Computed values

| crystal | symmetry | functional | remark | result |
|---|---|---|---|---|
| calcium silver tin sulfide (CaAg₂SnS₄) | I4̄2m | r2SCAN with spin–orbit coupling | - | S_undoped(900 K) -536 uV/K |
| yttrium silver silicide (YAgSi) | P6̄2m | HSE06 with spin–orbit coupling | - | intrinsic S_aa(300 K) -6 uV/K; intrinsic S_aa(600 K) 1 uV/K; intrinsic S_aa(900 K) 14 uV/K; c-axis Seebeck coefficient α_c (undoped, T = 300 K) -30 uV/K; c-axis Seebeck coefficient α_c (undoped, T = 600 K) -34 uV/K; c-axis Seebeck coefficient α_c (undoped, T = 900 K) -30 uV/K |
| AuSbO3 | C2/m | HSE06 with spin–orbit coupling | - | S_undoped(300 K) -294 uV/K; S_undoped(600 K) -164 uV/K; S_undoped(900 K) -124 uV/K |
| strontium platinum oxide (Sr₂Pt₃O₈) | C2/m | r2SCAN with spin–orbit coupling | The undoped crystal's own electrons and holes change the coefficient by 10 μV/K or more up to 10¹⁸ per cm³ at 900 K, and the second set's often at heavier doping and lower temperature too. Those values hang on the gap, and on giving electrons and holes the same relaxation time. r2SCAN usually makes a gap too narrow. HSE06 gives these bands a gap of 2.90 eV | S_undoped(900 K) -209 uV/K |